monoclinic platinic sulfate (Pt(SO4)2) [C2/m, #12] by r2SCAN+rVV10 -> vibrational entropy at 50 K 20 J/(mol K)
Li2HgZnF8 [C2/m] by DFT-r2SCAN -> ηQ(Li) 0.64, EFG tensor eigenvalue Vzz for Hg -7.45 ×10²¹ V/m², ηQ(Hg) 0.50
YIrP [P213] by DFT-r2SCAN -> EFG tensor eigenvalue Vzz for P -0.07 ×10²¹ V/m²
Ba2Pt6AlSi [R-3m] by DFT-r2SCAN -> EFG tensor eigenvalue Vzz for Pt 26.3 ×10²¹ V/m², ηQ(Pt) 0.98
TiSi2(010) [Cmcm]/MgIn2S4(100) by r2SCAN+rVV10 -> shortest distance across the interface 2.48 angstrom
hexagonal Y3Mg3PtAu2 [P-62m, #189] by DFT-r2SCAN -> ηQ(Y) 0.08
Mg2SeS [I-42d] by DFT-r2SCAN -> refractive index n⊥ for polarisation normal to c 2.004
Cu2AlBSe4 [I-4], electrons by HSE06 with spin–orbit coupling -> maximum PF/τ at 300 K with a Seebeck coefficient of at least 100 μV/K in magnitude 4.9 ×10¹⁰ W/(m K² s)
orthorhombic NbNiTe5 [Cmcm, #63], mobile holes (h⁺) by r2SCAN with spin–orbit coupling (remark: The undoped crystal's own electrons and holes change the coefficient by 10 μV/K or more up to 10²¹ per cm³ at 300 K, up to 10²¹ at 600 K and up to 10²¹ at 900 K, and the second set's often at heavier doping and lower temperature too. Those values, of which some even have their sign reversed, hang on the overlap, and on giving electrons and holes the same relaxation time. r2SCAN can close a real gap. HSE06 gives these bands no gap) -> 900 K Seebeck coefficient when doped to 1e+18 carriers per cubic centimeter -3 uV/K, 900 K Seebeck coefficient when doped to 1e+19 carriers per cubic centimeter -3 uV/K, 900 K Seebeck coefficient when doped to 1e+20 carriers per cubic centimeter -3 uV/K, 900 K Seebeck coefficient when doped to 1e+21 carriers per cubic centimeter -1 uV/K
AuN2Te [P-1] by r2SCAN shifted to the HSE06 gap with spin–orbit coupling -> α at 589 nm (direct transitions only) 22 per μm
orthorhombic La2NiAu [Pmn2_1, #31] by DFT-r2SCAN -> EFG tensor eigenvalue Vzz for Au 22.9 ×10²¹ V/m², ηQ(Au) 0.43
tetragonal V4Mo3Fe [P4/mmm, #123] by r2SCAN with spin–orbit coupling -> magnetic anisotropy energy density -0.17 MJ/m³, anisotropy energy E_ani -0.040 meV per magnetic atom